First-principles data

monoclinic NbCl<sub>2</sub>Br<sub>2</sub> (space group No. 8) by DFT (PBE) (remark: doubtful) -> harmonic average of the effective mass of holes over crystal directions 7.586 m_e
monoclinic ZrSiC<sub>2</sub> (space group No. 8) by TPSS -> harmonic average of the effective mass of holes over crystal directions 0.523 m_e
monoclinic Ga<sub>3</sub>AlP<sub>3</sub>As (space group No. 8), -1.5% uniaxial strain along [010] by WC -> harmonic average of the effective mass of holes over crystal directions 0.194 m_e, energy difference ΔE with respect to the unstrained lattice 1.932 meV atom⁻¹, uniaxial stress (+ tensile, − compressive) -1.933 GPa
ScSi2TaO8 (space group I-4m2), -0.75% biaxial strain in the (110) plane by DFT (PBEsol) (remark: doubtful) -> harmonic average of the effective mass of holes over crystal directions 2.266 m_e
LaSnScTiO6 (space group F-43m), on the lattice of LaSnAlTiO6 by AM05 (remark: doubtful) -> harmonic average of the effective mass of holes over crystal directions 0.807 m_e
germanium(II) selenide, 2D sheet, +6% biaxial strain in its plane by DFT (PBEsol) (remark: doubtful) -> harmonic average of the effective mass of holes over crystal directions 0.449 m_e
rhombohedral K<sub>2</sub>ReCl<sub>3</sub>Br<sub>3</sub> (space group No. 160) by DFT (PBE) -> harmonic average of the effective mass of holes over crystal directions 1.946 m_e, highest spin moment of any atom 2.203 Bohr magnetons
orthorhombic chromic anhydride (space group No. 40), -0.8% biaxial strain in the (010) plane by DFT-LDA (remark: doubtful) -> harmonic average of the effective mass of holes over crystal directions 2.418 m_e
M'-LuTaO4 (space group P2/c), +3% biaxial strain in the (001) plane by LAK -> harmonic average of the effective mass of holes over crystal directions 2.241 m_e, energy difference ΔE with respect to the unstrained lattice 10.43 meV atom⁻¹, average in-plane stress (σ<sub>xx</sub> + σ<sub>yy</sub>)/2 (tensile > 0) 5.474 GPa
zinc-blende GaP (space group F-43m) by r2SCAN meta-GGA -> harmonic average of the effective mass of holes over crystal directions 0.226 m_e [observed: hole mass = 0.67 m_e (sphalerite)]
trigonal tellurium (space group No. 152), -0.75% biaxial strain in the (10-10) plane by DFT (PBE) (remark: doubtful: the gap is so narrow that the bands may be inverted) -> harmonic average of the effective mass of holes over crystal directions 0.152 m_e [observed: unstrained Te (P3121): hole mass = 0.19 m_e]
tetragonal KAlHf<sub>2</sub>O<sub>6</sub> (space group No. 123) by r2SCAN meta-GGA (remark: doubtful) -> harmonic average of the effective mass of holes over crystal directions 1.911 m_e
wurtzite aluminum monophosphide (space group No. 186) by PBE+D4 -> harmonic average of the effective mass of holes over crystal directions 0.446 m_e, polycrystalline shear modulus in the Voigt-Reuss-Hill approximation 47.20 GPa, Hill-averaged Young's modulus 120.0 GPa, elastic constant C<sub>11</sub> 157.2 GPa, elastic constant C<sub>12</sub> 60.38 GPa
monoclinic Y<sub>3</sub>Sc<sub>2</sub>Al<sub>3</sub>N<sub>8</sub> (space group No. 8) by DFT-LDA -> harmonic average of the effective mass of holes over crystal directions 0.704 m_e
monoclinic P<sub>4</sub>O<sub>3</sub>S<sub>3</sub> (space group No. 5) by PBE+D3(BJ) (remark: doubtful) -> harmonic average of the effective mass of holes over crystal directions 1.157 m_e
Na2Li2OS (space group R3m) by PBE+D3 (remark: doubtful) -> harmonic average of the effective mass of holes over crystal directions 0.897 m_e
tetragonal Pb<sub>2</sub>HfTiO<sub>6</sub> (space group No. 123) by vdW-DF2 (remark: doubtful) -> harmonic average of the effective mass of holes over crystal directions 0.461 m_e
orthorhombic strontium titanium trioxide (space group No. 38) by SCAN (remark: doubtful) -> harmonic average of the effective mass of holes over crystal directions 1.156 m_e
BaGeO<sub>2</sub>, 2D sheet, on the lattice of PbGeO2 by r2SCAN meta-GGA -> harmonic average of the effective mass of holes over crystal directions 1.916 m_e
trigonal Ga<sub>3</sub>PAs<sub>2</sub> (space group No. 156) by mBJ -> harmonic average of the effective mass of holes over crystal directions 0.219 m_e
tetragonal CsRbSn<sub>2</sub>I<sub>6</sub> (space group No. 123) by mBJ -> harmonic average of the effective mass of holes over crystal directions 0.047 m_e
triclinic H<sub>2</sub>ZnSO<sub>5</sub> (space group No. 2), -1.2% biaxial strain in the (100) plane by r2SCAN meta-GGA -> harmonic average of the effective mass of holes over crystal directions 1.788 m_e, energy difference ΔE with respect to the unstrained lattice 1.652 meV atom⁻¹, average in-plane stress (σ<sub>xx</sub> + σ<sub>yy</sub>)/2 (tensile > 0) -1.858 GPa
rhombohedral YSc<sub>3</sub>Ga<sub>3</sub>N<sub>7</sub> (space group No. 160), on the lattice of YSc3In3N7 by DFT (PBEsol) -> harmonic average of the effective mass of holes over crystal directions 0.595 m_e
GaAlSb2 (space group P3m1), +1.5% uniaxial strain along [11-20] by PBE+D3 -> harmonic average of the effective mass of holes over crystal directions 0.089 m_e
trigonal ordered WS<sub>1.75</sub>Se<sub>0.25</sub> (space group No. 156), -3% uniaxial strain along [11-20] by GFN1-xTB (tight binding) (remark: doubtful: it relaxed to a cell whose proportions differ from the given one's by over 8%) -> harmonic average of the effective mass of holes over crystal directions 0.830 m_e, energy difference ΔE with respect to the unstrained lattice 10.38 meV atom⁻¹, uniaxial stress (+ tensile, − compressive) -6.697 GPa
tetragonal strontium lanthanum gallate (space group No. 107) by WC -> harmonic average of the effective mass of holes over crystal directions 2.232 m_e
lanarkite (Pb<sub>2</sub>SO<sub>5</sub>) by r2SCAN meta-GGA (remark: doubtful) -> harmonic average of the effective mass of holes over crystal directions 1.809 m_e
tetragonal Al<sub>3</sub>AsSb<sub>2</sub> (space group No. 115), +2.25% uniaxial strain along [001], other dimensions held by DFT (PBE) -> harmonic average of the effective mass of holes over crystal directions 0.158 m_e, energy difference ΔE with respect to the unstrained lattice 3.533 meV atom⁻¹, uniaxial stress (+ tensile, − compressive) 1.830 GPa
hexagonal BaBPF<sub>10</sub> (space group No. 189), +1.5% biaxial strain in the (0001) plane, other dimensions held by DFT (PBE) (remark: doubtful) -> harmonic average of the effective mass of holes over crystal directions 7.861 m_e
monoclinic LaPb<sub>2</sub>TaO<sub>6</sub> (space group No. 12), +3% biaxial strain in the (001) plane, other dimensions held by DFT (PBE) -> harmonic average of the effective mass of holes over crystal directions 0.890 m_e
Ta3NbO10 (space group Cm) by DFT (PBEsol) (remark: doubtful) -> harmonic average of the effective mass of holes over crystal directions 2.178 m_e
monoclinic HfZrGe<sub>2</sub>O<sub>8</sub> (space group No. 8), on the lattice of HfZrTi2O8 by DFT (PBEsol) (remark: doubtful) -> harmonic average of the effective mass of holes over crystal directions 4.221 m_e